Calculated properties

| formula | symmetry | case | theory | remark | result |
|---|---|---|---|---|---|
| ion-pair production in the gas phase (e + FCO → CO⁺ + F⁻ + e) | - | - | CCSD(T)//ωB97X-D3(BJ) | not checked against measurements | reaction threshold energy from thermochemistry at 0 K 12.06 eV |
| gas-phase dissociative ionization e⁻ + Ir(iPr-amd)(CO)2 → Ir(iPr-amd)(CO)⁺ + CO + 2 e⁻ | - | iPr-amd: N,N'-diisopropylacetamidinato | ωB97M-V//ωB97X-D3(BJ) | not checked against measurements | reaction threshold energy from thermochemistry at 0 K 9.28 eV |
| a-InGaZnO4 (low density, 5.53 g/cc) | - | O atom (bonded to 2 Ga and 1 Zn; 3.38 Å from the defect) at interstitial H (charge -1; as a hydroxyl; nearest metals Zn at 2.4 Å, Zn at 2.4 Å, Ga at 2.5 Å, In at 2.9 Å and Ga at 2.9 Å) | LAK on r²SCAN geometries | such values missed their lab check; a learned potential made the glass; metals trap two of the electrons, and in HSE06 such forms are almost never as stable as charge +1; includes a lasting rearrangement of the glass | ¹⁷O quadrupole coupling constant (C_Q) 5.10 MHz |
| amorphous SrTiO3 | - | reaction Sr-O + H2O → Sr-OH + H-O of one molecule with one Sr-O bond, at one 2.41 Å bond picked for a low product, with the attacked Sr bonded to 7 O, and the leaving O to 1 Ti and 3 Sr at angles of 98°, 112° and 116° to the bond, in the product | r²SCAN+rVV10 | a learned potential made the glass; other bonds change too; the attacked bond doesn't fully break | partial charge of the attacked strontium from Bader analysis 1.65 e; Bader charge on the leaving O atom -1.35 e; net Bader charge on the reacting molecule's O -1.41 e; Bader effective charge of the H atom that undergoes transfer 0.58 e |
| SiMe3(NMe2) adsorbed on amorphous HfO2 with 6.7 OH per nm² | - | adsorbed without dissociation, 0.84/nm² | RPBE-D3//r²SCAN+rVV10 | not checked against measurements; one small patch, and a learned potential made the glass | adsorption energy E_ads (negative = exothermic) -1.08 eV |
| ScAlGe | Cmcm, no. 63 | structure optimized with r2SCAN, axes chosen so that b > c > a | PBEsol | - | resistivity–mean free path product for transport along a, constant-λ approximation 14.3 ×10⁻¹⁶ Ω m²; ρ₀λ product along b (constant mean free path approximation) 24.1 ×10⁻¹⁶ Ω m²; ρλ along the c axis at constant λ 23.4 ×10⁻¹⁶ Ω m²; resistivity × mean free path (constant MFP, based on direction-averaged conductivity) 19.5 ×10⁻¹⁶ Ω m² |
| MnP-type NiSi | Pnma | interstitial O, in the lowest form on its migration path | RPBE | a rival form or path lies close; not checked against measurements | relaxation volume ΔV_rel 13.4 Å^3 |
| amorphous SiO2 slab terminated with 2.1 O-Si(CH3)3 and 2.1 OH per nm² of surface | - | band of the antisymmetric Si-O stretch of O bonded to two Si (the highest in wavenumber of 3 such; one mode per cell), 1.5 nm² supercell | r²SCAN+rVV10 | not checked against measurements; one small patch, and a learned potential made the glass | infrared intensity per cell for polarization perpendicular to the surface 320 km/mol |
| Zr | P6_3/mmc, no. 194 | migration of the oxygen interstitial, slowest diffusion direction, almost isotropic | PBEsol + harmonic transition-state theory on rescaled r²SCAN geometries and vibrations | the same calculation in r2SCAN missed its lab check on diffusivities | log10 of the diffusion coefficient in m²/s at 100 °C -33.1; log10 of the diffusion coefficient in m²/s at 400 °C -21.1; log10 of the diffusion coefficient in m²/s at 800 °C -15.5; diffusion activation energy Q (from the slope of the Arrhenius plot at 400 °C) 1.99 eV; log₁₀[D₀/(m² s⁻¹)] at 400 °C -6.1 |
| clean Cu(111) | - | C atom (bonded to 2 H, C and S) of intact adsorbed BuSH, surface coverage 1.14 nm⁻² | r²SCAN+rVV10 | - | length of the shortest carbon–hydrogen bond 1.09 angstrom; d_max(C–H) 1.10 angstrom; carbon–carbon bond length 1.52 angstrom; C–S bond length 1.84 angstrom; z coordinate relative to the highest non-hydrogen atom of the slab without adsorbate 3.1 angstrom |
| Mg in place of Al paired with O in place of N at the 180° domain wall on (21-30) in wurtzite AlN | - | an IDB* with a kink every 2½ cells, whose step moves those kinks, charge 0, defect at (0.333, 0.667, 0) and (-0.333, 0.333, 0) of the non-polar parent's cell, one defect per 82 Å² of wall | r²SCAN+rVV10 | - | minimum Mg bond length at the lowest-energy domain-wall site 1.98 angstrom; Bader partial charge of the magnesium atom at its most favorable site at the domain wall 1.70 e; minimum O bond length at the lowest-energy domain-wall site 1.84 angstrom; Bader partial charge of the oxygen atom at its most favorable site at the domain wall -1.79 e; minimum Mg bond length in the lower-energy domain 1.99 angstrom; QTAIM (Bader) net charge of Mg in its favored domain 1.70 e |
| the transition state of the gas-phase ligand exchange Ru(C2H5)Cp(CO)2 + Al(CH3)3 → Ru(CH3)Cp(CO)2 + Al(C2H5)(CH3)2 | - | singlet path, step 2 of 2 | ωB97X-D3(BJ) | - | d(Ru–C) for the bond broken by the reaction 2.51 angstrom; MBO of the Ru–C bond that breaks in the reaction 0.37; d(Al–C) for the bond broken by the reaction 2.31 angstrom; MBO of the Al–C bond that breaks in the reaction 0.33; Ru–C distance (bond formed in the reaction) 2.18 angstrom; MBO of the Ru–C bond that forms in the reaction 0.80 |
| 4H-SiC(0001) with single-bilayer steps and hydrogen passivation everywhere but the reaction site | - | reaction SiCl2(g) + CH3* → CH2(SiHCl2)* (insertion in a surface bond) at a surface C atom at a step's edge, with an H-terminated C neighbour, 2.62 nm² supercell | transition-state theory on ωB97M-V//r²SCAN+rVV10 with a CCSD(T) cluster correction | not checked against measurements | decadic logarithm of the rate per available site in 1/s, from the gas phase over the barrier, at 1 Torr and 1100 °C -4.6; decadic logarithm of the rate per available site in 1/s, from the gas phase over the barrier, at 1 Torr and 1350 °C -3.5; decadic logarithm of the rate per available site in 1/s, from the gas phase over the barrier, at 1 Torr and 1600 °C -2.7; log10 of the surface reaction rate constant in s⁻¹, starting from the adsorbed state, at 1100 °C 5.0 |
| Σ25 (430)[001] symmetric tilt grain boundary in CsCl-type RhAl | - | - | r2SCAN | not checked against measurements; may depend on the cell's size | separation work 2.86 J m-2 |
| O vacancy in the vicinity of the a-InGaZnO4/a-HfO2 interface | - | at a depth of 6.5 Å in amorphous InGaZnO4 from interface 2, with 1 Ga, 1 In and 1 Zn nearest neighbors | r2SCAN | one site in one model; shallow levels aren't counted; a nearby site is lower; a lower state of another sort isn't counted; a lower structure may be missing | most stable defect charge state with the Fermi energy at the amorphous InGaZnO4 valence-band edge 2 e; stable charge q with the Fermi energy at the amorphous InGaZnO4 conduction-band edge 0.00 e |
| O in hcp Ru at the symmetric tilt grain boundary with boundary plane (20-21) and rotation axis [1-210] | - | Ru-site substitution, d = 0.7 Å from the GB plane, GB area per solute 0.72 nm² | r2SCAN | this method missed its lab check | E_seg vs. interstitial solute in bulk Ru (E_seg < 0: segregation favored) -0.19 eV |